DFT results

| compound | space group | system | functional | remark | result | measured |
|---|---|---|---|---|---|---|
| ordered Ta0.25Nb0.75N | #25 | neutral vacancy on the N sublattice (VN) (next to 5 Nb and 1 Ta), 32-atom supercell | GGA-PBEsol | - | density of states within about 0.4 eV of the Fermi level 0.293 states/eV per atom | - |
| LaYO3 (0 1 0) | #11 | slab thickness = 3.8 Å | PET-OMAD-S (machine-learned potential) | - | surface energy 0.94 J/m² | - |
| Al3PAs2 (1 0 0) | #119 | slab thickness = 10.0 Å | r2SCAN+D3(BJ) | - | ionization potential 5.68 eV | - |
| La2InGa11 | Cm | - | DFT-LDA | doubtful: it includes the strain energy of another functional's geometry | energy of formation -0.39 eV per atom | - |
| hexagonal diamond Si (0001) | - | H-passivated thin film, t = 12.6 Å | GLLB-SC | - | calculated smallest direct gap 1.989 eV | bulk Si (Fd-3m): smallest direct gap 3.4 eV (300 K) |
| Au3CuSn4 (10-10) | #164 | slab thickness = 3.7 Å | MACE-MPA-0 (machine-learned potential) | - | surface energy 0.43 J/m² | - |
| Ti2N2O | Cmc21 | (010) surface, 12.0 Å film | GGA-PBEsol | - | surface energy 1.42 J/m² | - |
| dyscrasite (Ag3Sb) | #25 | Zn-on-Ag substitution (ZnAg) (site 2 of 3), -0.5% equibiaxial strain parallel to (001), Zn doping level 8.33% | GGA-PBEsol | - | lattice constant a 3.137 Å; lattice constant b 4.660 Å; lattice constant c 5.151 Å; mean distance from the doped site to its 12 nearest neighbours 2.988 Å; change in volume per atom 0.294 % | - |